Calculated properties

Zr2NiAl5 (space group Pbam) by DFT-r2SCAN → closest Ni–Al contact distance 2.70 angstrom, closest Zr–Al contact distance 2.79 angstrom
Pd3ScO6 (space group Cmmm) by DFT-r2SCAN → Pd 4d partial density of states at the Fermi level per eV per Pd atom 0.44, Sc 3d partial density of states at the Fermi level per eV per Sc atom 0.14, O 2p partial density of states at the Fermi level per eV per O atom 0.14
RbMnPuO6 (space group P312) by DFT-HSE06 → calculated energy band gap 2.63 eV
CrRh4Ga3 (space group R-3m) by DFT-r2SCAN → worst-axis resistivity scaling figure of merit ρ0 × λ 65.2 ×10⁻¹⁶ Ω m²
EuMnRhGe2 (space group I-4m2), 151Eu Mössbauer effect by DFT-r2SCAN → isomer shift at Eu nuclei (EuF3 standard) -7.9 mm/s, e²qQ for Eu -5.60 mm/s, Eu-site Vzz -4.46 ×10²¹ V/m², Eu-site field-gradient asymmetry parameter 0.24
Sc2ZrS (space group R3m) by DFT-r2SCAN → bare intraband plasma frequency ħω_p 2.97 eV, minimum principal-axis bare plasma energy ħω_p,min 2.85 eV, lowest plasmon frequency 17.04 eV, plasmonic figure of merit −ε′/ε″ at 633 nm 0.02, solar absorptance of an opaque sample 47 %, VLT (10 nm film) 29 %
Sr2Ca5Sn3N2 (space group Cmmm) by DFT-r2SCAN → solar absorptance of an opaque sample 62 %, VLT (10 nm film) 35 %, spectral extent of optical hyperbolicity 0.00 eV, average interband ε₂ between 800 and 2500 nm 7.1
HfCo4As2 (space group P42/mnm) by DFT-r2SCAN → net spin moment 0.00 Bohr magnetons per atom